PBEsol on HSE06 geometries predicts that the vacancy-Cd pair (V(N)–Cd(Ga)) in gallium(III) nitride (charge +1, spin 1/2, about Cs symmetry, nucleus: Ga with 4 N at 1.93 to 1.98 Å, 5.45 Å from the atom with the most spin, mean of 2 alike) (remark: this charge is never the stable one) has a nuclear quadrupole coupling constant (NQCC) of gallium-69 of 10.4 MHz and a Voronoi spin population of the atom of 0.004 electrons.